Computed values

Crystal; System; Functional; Remark; Result
breakdown of Rh(PF3)2 already adsorbed on rhodium (100) into Rh(PF3)* and PF3*; -; harmonic transition-state theory on RPBE//rev-vdW-DF2; "a ligand is bound by another atom than usual; an earlier saddle may be higher"; "log₁₀ of the forward rate constant k_f (s⁻¹) at 200 °C 13.0; log₁₀ of the forward rate constant k_f (s⁻¹) at 300 °C 13.1; log₁₀ of the forward rate constant k_f (s⁻¹) at 400 °C 13.1; log10 of the backward rate constant in site⁻¹ s⁻¹ at 300 °C and unit coverages 10.0"
O* + NH3* → OH* + NH2* on Si-terminated Mo5Si3(110); -; harmonic transition-state theory on RPBE//rev-vdW-DF2; the barrier may be too low, as DFT didn't follow the whole path; "log10(k_f/s⁻¹) at 200 °C, per site at unit coverages 3.3; log10(k_f/s⁻¹) at 300 °C, per site at unit coverages 4.8; log10(k_f/s⁻¹) at 400 °C, per site at unit coverages 5.8; log10 of the backward rate constant in site⁻¹ s⁻¹ at 300 °C and unit coverages 4.1"
the reaction (Cp)* → cyclo[CCHCHCHCH]* + H* on Mo/Si-terminated tetragonal MoSi2(110); -; harmonic transition-state theory on r2SCAN+rVV10//rev-vdW-DF2; the same calculation in rev-vdW-DF2 missed its lab check on barriers; "log₁₀ of the forward rate constant k_f (s⁻¹) at 200 °C 5.5; log₁₀ of the forward rate constant k_f (s⁻¹) at 300 °C 7.0; log₁₀ of the forward rate constant k_f (s⁻¹) at 400 °C 8.1; log10 of the backward rate constant in site⁻¹ s⁻¹ at 300 °C and unit coverages 5.5"
dissociation of adsorbed HCOOH into adsorbed COOH and H on CH2CHCH2-precovered Ir(111) (2.9 CH2CHCH2 per nm²); A = 1.03 nm²; harmonic transition-state theory on RPBE//rev-vdW-DF2; the reactant is unbound in this method, so this means little; "log₁₀ of the forward rate constant k_f (s⁻¹) at 200 °C 0.9; log₁₀ of the forward rate constant k_f (s⁻¹) at 300 °C 2.8; log₁₀ of the forward rate constant k_f (s⁻¹) at 400 °C 4.1"
dissociation of adsorbed AlBr2 into adsorbed AlBr and Br on W(110); -; harmonic transition-state theory on rev-vdW-DF2; "this method missed its lab check on barriers; a bond is so stretched that an adsorbate may be little more than its pieces"; "log₁₀ of the forward rate constant k_f (s⁻¹) at 200 °C 12.2; log₁₀ of the forward rate constant k_f (s⁻¹) at 300 °C 12.3; log₁₀ of the forward rate constant k_f (s⁻¹) at 400 °C 12.3"
CCHCHCHCC* dissociation into CCHCHCHC* and C* on the Al/Ru-terminated RuAl(110) surface; -; harmonic transition-state theory on optB88-vdW//rev-vdW-DF2; the same calculation in rev-vdW-DF2 missed its lab check on barriers; "log₁₀ of the forward rate constant k_f (s⁻¹) at 200 °C -0.5; log₁₀ of the forward rate constant k_f (s⁻¹) at 300 °C 1.7; log₁₀ of the forward rate constant k_f (s⁻¹) at 400 °C 3.3; log10 of the backward rate constant in site⁻¹ s⁻¹ at 300 °C and unit coverages -3.2"
the reaction Ru(CH2CHCHCH2)(PhEt)* → Ru(cyclo[C(CHCH3)CHCHCHCHCH])(CH2CHCHCH2)* + H* on Ru(0001); PhEt: ethylbenzene; harmonic transition-state theory on rev-vdW-DF2; "this method missed its lab check on barriers; a bond is so stretched that an adsorbate may be little more than its pieces; the barrier may be far too high, as the path may not begin at the reactant's lowest pose"; "log₁₀ of the forward rate constant k_f (s⁻¹) at 200 °C 7.1; log₁₀ of the forward rate constant k_f (s⁻¹) at 300 °C 8.0; log₁₀ of the forward rate constant k_f (s⁻¹) at 400 °C 8.7"
the reaction CH3NCH2* → CH3NCH* + H* on Sc/Si-terminated ScSi(010) (axes c < a < b); -; harmonic transition-state theory on RPBE//rev-vdW-DF2; -; "log₁₀ of the forward rate constant k_f (s⁻¹) at 200 °C 6.0; log₁₀ of the forward rate constant k_f (s⁻¹) at 300 °C 7.3; log₁₀ of the forward rate constant k_f (s⁻¹) at 400 °C 8.2; log10 of the backward rate constant in site⁻¹ s⁻¹ at 300 °C and unit coverages 8.9; log10 of the reaction probability per incident gas molecule at 300 °C -0.4"
the reaction Al(CH3CH(CH2)CH3)Cl2* → Al(CH3CH(CH2)CH3)Cl* + Cl* on Al-terminated D023-ZrAl3(110); -; harmonic transition-state theory on r2SCAN+rVV10//rev-vdW-DF2; the same calculation in rev-vdW-DF2 missed its lab check on barriers; "log₁₀ of the forward rate constant k_f (s⁻¹) at 200 °C 11.2; log₁₀ of the forward rate constant k_f (s⁻¹) at 300 °C 11.5; log₁₀ of the forward rate constant k_f (s⁻¹) at 400 °C 11.7; log10 of the backward rate constant in site⁻¹ s⁻¹ at 300 °C and unit coverages 11.0; log10 of the reaction probability per incident gas molecule at 300 °C 0.0"
MoO2Cl2* → MoOCl2* + O* on Si-terminated Mo3Si(110) with 8.9 Si/nm² preadsorbed; A = 1.35 nm²; harmonic transition-state theory on optB88-vdW//rev-vdW-DF2; "the same calculation in rev-vdW-DF2 missed its lab check on clean surfaces' barriers; an adsorbed state may be short-lived; may be too fast, as any rise to the separated fragments isn't counted"; "log₁₀ of the forward rate constant k_f (s⁻¹) at 200 °C 8.3; log₁₀ of the forward rate constant k_f (s⁻¹) at 300 °C 9.1; log₁₀ of the forward rate constant k_f (s⁻¹) at 400 °C 9.6"
reaction CoCp(CO)2* → Co(CO)2* + (Cp)* on Si-terminated CoSi2(111) precovered with 16.1 Si per nm²; A = 1.49 nm²; harmonic transition-state theory on r2SCAN+rVV10//rev-vdW-DF2; "the same calculation in rev-vdW-DF2 missed its lab check on clean surfaces' barriers; DFT didn't follow the whole path; may be too fast, as any rise to the separated fragments isn't counted"; "log₁₀ of the forward rate constant k_f (s⁻¹) at 200 °C 8.1; log₁₀ of the forward rate constant k_f (s⁻¹) at 300 °C 8.9; log₁₀ of the forward rate constant k_f (s⁻¹) at 400 °C 9.4; log10 of the reaction probability per incident gas molecule at 300 °C -0.3"
surface reaction CH3CH(CH3)OH(ads) → CH3CH(CH2)OH(ads) + H(ads) on Mo(110) precovered with 2.3 ethylcyclopentadienyl groups per nm²; A = 1.75 nm²; harmonic transition-state theory on r2SCAN+rVV10//rev-vdW-DF2; "the same calculation in rev-vdW-DF2 missed its lab check on clean surfaces' barriers; may be too fast, as any rise to the separated fragments isn't counted"; "log₁₀ of the forward rate constant k_f (s⁻¹) at 200 °C 3.2; log₁₀ of the forward rate constant k_f (s⁻¹) at 300 °C 4.8; log₁₀ of the forward rate constant k_f (s⁻¹) at 400 °C 5.9; log10(s_r) at 300 °C, with s_r the reactive sticking coefficient without blocking by the layer -6.3"
reaction Ni(CO)4* → Ni(CO)3* + CO* on Ni-terminated δ-Ni2Si(100) (axes b < a < c) precovered with 13.4 Si per nm²; A = 1.05 nm²; harmonic transition-state theory on RPBE//rev-vdW-DF2; "the surface itself rearranges; may be too fast, as any rise to the separated fragments isn't counted; the reactant is unbound in this method, so this means little"; "log₁₀ of the forward rate constant k_f (s⁻¹) at 200 °C 6.3; log₁₀ of the forward rate constant k_f (s⁻¹) at 300 °C 7.4; log₁₀ of the forward rate constant k_f (s⁻¹) at 400 °C 8.2"
Cu–CH3C(CH2)CH3 bond cleavage in Cu(CH3C(CH2)CH3)*, giving Cu* and CH3C(CH2)CH3*, on Al/Cu-terminated η2-CuAl(001) (axes b < c < a); -; harmonic transition-state theory on rev-vdW-DF2; this method missed its lab check on barriers; "log₁₀ of the forward rate constant k_f (s⁻¹) at 200 °C 2.8; log₁₀ of the forward rate constant k_f (s⁻¹) at 300 °C 4.6; log₁₀ of the forward rate constant k_f (s⁻¹) at 400 °C 5.9; log10 of the backward rate constant in site⁻¹ s⁻¹ at 300 °C and unit coverages 4.8"
decomposition of Ti(CH3)2* into Ti(CH2)(CH3)* and H* over Si/Ti-terminated TiSi2(131) in the C54 phase (lattice constants ordered a < b < c); -; harmonic transition-state theory on r2SCAN+rVV10//rev-vdW-DF2; "the same calculation in rev-vdW-DF2 missed its lab check on barriers; the barrier may be too low, as DFT didn't follow the whole path"; "log₁₀ of the forward rate constant k_f (s⁻¹) at 200 °C 2.8; log₁₀ of the forward rate constant k_f (s⁻¹) at 300 °C 4.6; log₁₀ of the forward rate constant k_f (s⁻¹) at 400 °C 5.8; log10 of the backward rate constant in site⁻¹ s⁻¹ at 300 °C and unit coverages 8.7"
reaction Hf(N(CH3)2)(Cp)* → Hf(Cp)* + N(CH3)2* on Hf/N-terminated HfN(100); -; harmonic transition-state theory on optB88-vdW//rev-vdW-DF2; the same calculation in rev-vdW-DF2 missed its lab check on barriers; "log₁₀ of the forward rate constant k_f (s⁻¹) at 200 °C -3.9; log₁₀ of the forward rate constant k_f (s⁻¹) at 300 °C -0.9; log₁₀ of the forward rate constant k_f (s⁻¹) at 400 °C 1.2; log10 of the backward rate constant in site⁻¹ s⁻¹ at 300 °C and unit coverages 7.1"